Simulation summary

Compound  Method  Remark  Minimum energy thermochemically required for the reaction at 0 K [eV]
the gas-phase dissociative electron attachment e⁻ + RuHCl2 → RuHCl + Cl⁻  r2SCAN-D4//ωB97X-D3(BJ)  not checked against measurements; a ground state's spin is unsure  0.53
electron-attachment-induced fragmentation of an isolated (AlI3)2 cluster into AlI3⁻ and AlI3  r2SCAN-D4//ωB97X-D3(BJ)  not checked against measurements  -0.88
gas-phase ion-pair formation e⁻ + MoCp(CO)2(NO) → MoCp(CO)2⁺ + NO⁻ + e⁻  B2GP-PLYP-D3(BJ)//ωB97X-D3(BJ)  not checked against measurements; a ground state's spin is unsure  10.99
the gas-phase dissociative electron attachment e⁻ + imidazole → C3H3N2⁻ (SMILES C1=CN=C[N]1) + H  B2GP-PLYP-D3(BJ)//ωB97X-D3(BJ)  not checked against measurements  1.48
the gas-phase dissociative ionization e⁻ + AlMe2(PH3) → AlMe(PH3) + CH3⁺ + 2 e⁻  PBE0-D3(BJ)//ωB97X-D3(BJ)  not checked against measurements  12.30
dissociative electron attachment to gas-phase SOCl2 yielding SCl2⁻ + O  ωB97M-V//ωB97X-D3(BJ)  not checked against measurements  2.36
the gas-phase dissociative electron attachment e⁻ + CrF4 → CrF3⁻ + F  B2GP-PLYP-D3(BJ)//ωB97X-D3(BJ)  not checked against measurements  1.28
the gas-phase ion-pair formation e⁻ + GaMe3(SMe2) → GaMe3⁻ + Me2S⁺ + e⁻  ωB97M-V//ωB97X-D3(BJ)  not checked against measurements  9.30
ionizing collision of an electron with a free TeCl(NH2) molecule producing Te(NH2) + Cl⁺ + 2e  r2SCAN-D4//ωB97X-D3(BJ)  not checked against measurements  15.81
gas-phase dissociative electron attachment e⁻ + WF5(NEtMe) → WF5 + NEtMe⁻  PBE0-D3(BJ)//ωB97X-D3(BJ)  not checked against measurements  2.54
reaction InHBr2(g) + e⁻ → InHBr(g) + Br⁻(g)  B2GP-PLYP-D3(BJ)//ωB97X-D3(BJ)  not checked against measurements  0.15
the gas-phase ion-pair formation e⁻ + Mn(allyl)2 → Mn(allyl)⁺ + allyl⁻ + e⁻  ωB97M-V//ωB97X-D3(BJ)  not checked against measurements; a ground state's spin is unsure  8.38